Calculated properties

According to r2SCAN meta-GGA, YAlF6 [R-3] has a modulus of rigidity of 26 GPa and a tensile modulus of 44 GPa.
According to r2SCAN meta-GGA, LaSb3Se2Te7 [#20] has a modulus of rigidity of 11 GPa and a tensile modulus of 27 GPa.
According to r2SCAN meta-GGA, BaOs2Si2 [#70] has a modulus of rigidity of 52 GPa and a tensile modulus of 139 GPa.
According to r2SCAN meta-GGA, InLa2N3 [#62] has a modulus of rigidity of 61 GPa and a tensile modulus of 157 GPa.